Simulation summary

Q: What does MACE-MPA-0 (machine-learned potential) give for selenium incorporated on the phosphorus sublattice (next to 1 B) in GaBPSb (Cm, no. 8) (1 in 6)?
A: The substitution energy is 0.33 eV.

Q: What does r2SCAN give for a neutral B-on-Ir antisite in HfIr3B4 (P63/m) (32-atom cell)?
A: The average nearest-neighbor outward relaxation at the defect site is -0.098 angstrom and the maximum atomic displacement in the host lattice is 0.314 angstrom.

Task: estimate the LDA result for a neutral copper-site vacancy in Ti2Pt2Cu2InAl (P-4m2, no. 115) (32-atom cell, from the pure elements) (remark: doubtful: it includes the strain energy of another functional's geometry).
Answer: formation enthalpy 0.32 eV

Task: estimate the PBEsol result for platinum incorporated on the nickel sublattice (site 1 of 3) in Ni5AuAgIn5 (Cm, no. 8) (1 in 15).
Answer: DOS within ~0.4 eV of E_F 0.485 states/eV per atom

Task: estimate the HSE06 result for a neutral gallium antisite on the indium site (site 1 of 2) in In3Ga2N5 (Imm2, no. 44) (30-atom cell).
Answer: computed widest gap in the density of states around E_F 1.231 eV and computed ε(lowest unoccupied) − ε(highest occupied) 1.231 eV

Q: What does EAM (force field) give for CoNi3Pt4 (P1, no. 1)?
A: The polycrystalline shear wave velocity is 1.831 km/s and the elastic Debye temperature θ_D is 264.1 K.

Task: estimate the r2SCAN result for indium(III) phosphide (1 1 0) (6.2 Å film).
Answer: specific surface energy 0.77 J/m^2
In the lab, it shows a surface energy of 0.86 J/m² ((110) face, fracture surface energy).

Task: estimate the HSE06 result for Ge substituting for Al in AgAl4 (C2/m) (1 in 24) (remark: doubtful: it includes the strain energy of another functional's geometry).
Answer: substitution energy 0.50 eV

Task: estimate the TPSS result for SnGe (Cm, no. 8) (remark: doubtful: it includes the strain energy of another functional's geometry).
Answer: E_form 0.05 eV per atom

Task: estimate the PBEsol result for W3OsS4 (P-1).
Answer: E_form -0.28 eV per atom

Task: estimate the r2SCAN+rVV10 result for Co3Ga2Al (1 1 0) (P4/mmm, no. 123) (6.0 Å film) (remark: doubtful: it includes the strain energy of another functional's geometry).
Answer: specific surface energy 2.23 J/m^2

Q: What does r2SCAN give for the (110) surface of K4AgCl5 (I4) (13.5 Å film)?
A: The E_vac − E_CBM is 1.09 eV.